First-principles data

## rhombohedral MnPtBr6 (R-3)
PET-OMat-S (machine-learned potential) results
remark: not the ground state
bulk modulus: 28 GPa

## rhombohedral Ba2Mg3Si (R-3m)
HSEsol results
bulk modulus: 32 GPa

## tetragonal Hg2SiTe4 (I-42m)
GGA-PBEsol results
bulk modulus: 26 GPa

## trigonal Hf2PtSe4Te2 (P3m1)
rVV10 results
bulk modulus: 35 GPa

## Hf2NbRh6Zn3 (Immm)
GGA-PBEsol results
bulk modulus: 212 GPa

## TaAg2In (P2/m)
GGA-PBEsol results
bulk modulus: 129 GPa

## monoclinic CaCdV2O7 (C2)
r²SCAN results
bulk modulus: 87 GPa

## orthorhombic K2Li4PSb (Pmm2)
GGA-PBEsol results
bulk modulus: 20 GPa

## hexagonal Sc3GaO (P63/mmc)
MACE-MPA-0 (machine-learned potential) results
bulk modulus: 91 GPa

## trigonal Zn6Se5S (P31m)
PET-MAD-S 1.6 (machine-learned potential) results
bulk modulus: 63 GPa

## rhombohedral Ti3Mo3PtAl (R3)
PET-MAD-S 1.6 (machine-learned potential) results
bulk modulus: 179 GPa

## MnFe2Co3 (P4/mmm)
MEAM (force field) results
bulk modulus: 200 GPa